| Formula | Space group | Case | Functional | Remark | Highest optical phonon frequency at Γ [cm^-1] |
|---|---|---|---|---|---|
| CsCo2P2 | I4/mmm | +1.6% uniaxial strain along [001], other dimensions held | HSE | without LO-TO splitting | 412 |
| Cd5Hg3S8 | P3m1 | -3% biaxial strain in the (0001) plane, other dimensions held | Stillinger-Weber (force field) | without LO-TO splitting | 399 |
| Li2Ga2SeTe3 | C2 | - | r²SCAN | without LO-TO splitting | 333 |
| Hg<sub>2</sub>GeSiBi<sub>4</sub> | I-4, tetragonal | - | GGA-PBEsol | without LO-TO splitting | 276 |
| AlGeTe<sub>2</sub> | R-3m, rhombohedral | on the lattice of InGeTe2 | MACE-MPA-0 (machine-learned potential) | without LO-TO splitting | 182 |
| GaAg<sub>3</sub> | Pm-3m, cubic | - | WC | without LO-TO splitting | 182 |
| K<sub>3</sub>Cs<sub>5</sub>S<sub>2</sub>Se<sub>2</sub> | Cm, monoclinic | +2.4% uniaxial strain along [100], other dimensions held | GGA-PBEsol | without LO-TO splitting | 169 |
| Sr<sub>3</sub>BaO<sub>4</sub> | Pm-3m, cubic | at 4 GPa | r²SCAN | without LO-TO splitting | 317 |